Task: estimate the rev-vdW-DF2//r2SCAN+rVV10 result for the reaction O-WF5* + AcOH → O-WF4(OAc)* + HF (co-reactant's ligand exchange; following O-H* + WF6 → O-WF5* + HF; the grafted W is bonded to one O of the surface) on (101)-oriented alpha-cristobalite SiO2 with a silanol number of 4.9 OH/nm2 (all single silanols) (1.63 nm² supercell) (remark: not checked against measurements).
Answer: E(pre-reaction complex) − E(surface) − E(gas-phase reactant) -0.89 eV, reaction energy from separated reactants to separated products 0.21 eV, energy of the separated products relative to the separated reactants for the best site identified 0.10 eV, net energy change for adsorption plus surface reaction, starting from separated reactants and excluding product desorption -0.29 eV and volatile by-product desorption energy 0.50 eV

Task: estimate the r2SCAN+rVV10 result for the etch step (*Ge)(*GeH)2GeH + I(g) → (*Ge)(*GeH)2Ge• + HI(g) (I• taking H) on hydrogen-terminated germanium (110) with one Ge-H bond per top-layer atom (1.36 nm² surface cell) (remark: not checked against measurements; without the halogen atom's spin-orbit coupling).
Answer: E_ads = E(surface + reactant) − E(surface) − E(reactant) -0.69 eV and reaction energy from separated reactants to separated products -0.26 eV

Task: estimate the rev-vdW-DF2//r2SCAN+rVV10 result for the etch step Cl2(g) → Cl (near the surface, with no covalent bond to it) + Cl (on the site's own Si), with the surface's Si-Cl parted, which frees Cl, where Cl isn't free, but shares its unpaired electron with Cl, 2.6 Å away (the first reaction of Cl2 near the Si-N back bond (to *N) of (*N)2(*NH)SiCl) on β-Si3N4(0001) with 6.0 Cl and 6.0 NH per nm² (1.50 nm² cell) (remark: not checked against measurements).
Answer: E_ads of the reactant prior to reaction (more negative = stronger binding) -0.18 eV and energy of reaction, separated reactants to product 1.87 eV

Q: What does r2SCAN+rVV10 give for the etch step F2(g) → F (on a further Si) + F (on the site's neighbour Ge and the site's own Si), with the surface's Ge-Si (the named bond) parted (the first reaction of F2 near the Si-Ge back bond of (*Ge)2(*GeF)SiF; Ge in place of three of the site's Si neighbours) on F-Si(100) surface (2×1, 1 F on each dimer atom) (1.18 nm² surface cell) (remark: not checked against measurements)?
A: The E_ads = E(surface + reactant) − E(surface) − E(reactant) is -0.20 eV and the relative energy of the product (separated reactants = 0) is -5.86 eV.